First-principles data

Within PW6B95-D3(BJ)//ωB97X-D3(BJ), the gas-phase ligand exchange RhF6 + BH3 → RhHF5 + BH2F (remark: not checked against measurements; a species has a lower, rearranged form) is found to have a reaction enthalpy ΔH_r (298 K) of -213.4 kJ mol⁻¹.
the gas-phase oxidative addition Ni(CO)3 + Si2H6 → Ni(SiH3)2(CO)3 was studied in CCSD(T)//ωB97X-D3(BJ) (remark: the same calculation in ωB97M-V missed its lab check on transition metals' reaction enthalpies; the bond is only partly broken in the product), where its reaction enthalpy ΔH_r (298 K) equals -38.3 kJ mol⁻¹.